First-principles data

compound	symmetry	system	theory	result
hcp Cu	P63/mmc	(0001) surface, 4.1 Å film	r2SCAN meta-GGA	average nearest-neighbor distance 2.518 Å; film thickness (nucleus to nucleus) 2.050 Å; minimum atomic pair distance r$_{min}$ 2.518 Å
Ge4SeS3	R3m	-	rev-vdW-DF2	calculated bandgap energy 0.3 eV
tetragonal lanthanum iridium silicide LaIrSi$_3$	I4mm, no. 107	(100) slab, 4.3-Å-thick slab	DFT-LDA	electron work function 4.5 eV
cubic ordered Ba$_{0.5}$Ca$_{0.5}$Zr$_{0.5}$Ti$_{0.5}$O$_3$	F$\bar{4}$3m, no. 216	-	r2SCAN meta-GGA	calculated bandgap energy 2.9 eV